DFT results

- K2MnGeF6 in R-3, (10-10) surface, 7.0 Å film: HSE12 ionization potential 6.23 eV
- CoTeMoO6 in P21212, sheet, 1 layer: HISS (remark: not the ground state) calculated band gap 4.30 eV
- Pt5Al in Cmmm, No. 65, (010) face, 11.7-Å-thick slab: DFT (PBEsol) calculated band gap 0.00 eV
- In3Ga2AlN3As3 in Cm, No. 8: HSE06 hybrid DFT (remark: doubtful: it includes the strain energy of another functional's geometry) formation energy -0.17 eV/atom
- YCoGa in P-62m, No. 189, (10-10) face, 6.0-Å-thick slab: r2SCAN meta-GGA surface energy 1.56 J/m2
- MnIr7 in I4/mmm, No. 139, substitutional vanadium impurity at the Mn site, substitution level 1/4: DFT (PBEsol) substitution energy -1.40 eV
- In3Al2N5 in R-3m, No. 166, In(Al)^0, supercell of 70 atoms: r2SCAN meta-GGA mean outward shift of the defect site's first shell of neighbours 0.128 Å, largest shift of a host atom 0.129 Å
- Mg2Ni3In in P63/mmc, No. 194: DFT-LDA density of states within about 0.4 eV of the Fermi level 0.678 states/eV per atom